amorphous oxide with a metal composition of In:Ga:Zn = 1:1:4, O atom (bonded to 1 Ga and 2 Zn; 3.57 Å from the defect) at an O vacancy (charge +2; the missing O was bonded to 4 Zn; nearest metals Zn at 1.9 Å, Zn at 2.0 Å, Zn at 2.2 Å, Zn at 2.5 Å and Zn at 3.4 Å) by HSE06 on r²SCAN geometries (remark: such values missed their lab check; a learned potential made the glass; includes a lasting rearrangement of the glass) -> C_Q (e²qQ/h) of ¹⁷O -3.16 MHz